Calculated properties

Pb$_4$Bi$_2$Te$_7$ in R-3m | HSE06 with spin-orbit coupling | computed energy band gap: 0.00 eV
Sr$_3$Pd$_2$Cu(102) slab in Pnma | DFT-r2SCAN | work function Φ: 2.65 eV
InGa(BO$_3$)$_2$ in R-3 | DFT-r2SCAN | E$_f$: -2.32 eV/atom
LiGe$_2$N$_3$ in Cmc2$_1$, neutral vacant nitrogen site, N-rich | DFT-r2SCAN | formation enthalpy: 2.23 eV
delta-SrSiO$_3$ | G0W0 from r2SCAN | offset of the lowest direct bandgap above the fundamental bandgap in one-shot GW before excitonic corrections: 0.00 eV
Mo$_2$Ni$_3$Si(10-13) slab in P6$_3$/mmc | DFT-r2SCAN | surface energy per unit area: 2.89 J/m^2
Sr$_2$(O$_2$)F$_2$ in C2/m | DD-RSH-CAM with spin-orbit coupling | computed DD-RSH-CAM E$_g$(min. direct) − E$_g$(fundamental): 0.41 eV
Ti$_3$SnO$_8$ in P2 | DFT-r2SCAN | ε(0): 43.9
LiTaF$_6$ in R-3 | r2SCAN+rVV10 | magnetization M: 0.00 μ_B/atom
Ba$_3$SnO$_4$ in Pmn2$_1$ | DFT-HSE06 | computed min. direct gap: 3.58 eV | computed band gap with SOC: 2.90 eV
Sc$_2$InC MAX phase | DFT-r2SCAN | shear elastic modulus: 60 GPa | elastic modulus (E): 148 GPa
NpPd$_5$Al$_2$ in I4/mmm | DFT-r2SCAN | crystallographic density D$_x$: 10.58 g/cm^3 | energy above the lowest-energy combination of other phases: -35 meV per atom | cohesive energy: 4.86 eV/atom | DOS at the Fermi level: 0.30 per eV per atom